When P4O8 (C2/c, no. 15) is calculated with r2SCAN+rVV10, the average electron effective mass is 1.80 mₑ. We ran r2SCAN+rVV10 on CuCaSrTe3 (Cmcm, no. 63) and found that its V_zz at the Sr nucleus is -2.56 ×10²¹ V/m², its η_Q(Sr) is 0.36, its Sr NQCC (absolute value) is 18.9 MHz, its highest zero-field quadrupole resonance frequency of the Sr nuclei is 3.11 MHz, its V_zz at the Ca nucleus is -0.28 ×10²¹ V/m² and its η_Q(Ca) is 0.21. We ran DFT-r2SCAN on YbAlB4 (Pbam) and found that its B 2p orbital occupancy per atom is 2.5 and its occupied B 2p band center relative to the Fermi level is -4.46 eV. When CoNiAs2 (P-3m1) is calculated with DFT-r2SCAN, the reflectance (λ = 450 nm) is 39 %, the reflectance (λ = 550 nm) is 53 %, the reflectance (λ = 633 nm) is 58 % and the reflectance (λ = 650 nm) is 59 %.